DFT results

PBEsol predicts that Pd₂GaSb (#31) has a near-Fermi-level density of states (DOS, window half-width ≈ 0.2 eV) of 0.278 states/eV per atom.

LDA predicts that NbRu₂Ti (#225) has a lowest optical-branch frequency at the BZ center (negative for an imaginary mode) of 181.6 cm⁻¹.